Calculated properties

LaNiZn (space group P-62m) was studied in LDA, where its density of states within about 0.2 eV of the Fermi level equals 0.725 states/eV per atom. Within PW91, TaGe (space group F-43m) is found to have a theoretical band gap of 0.0 eV.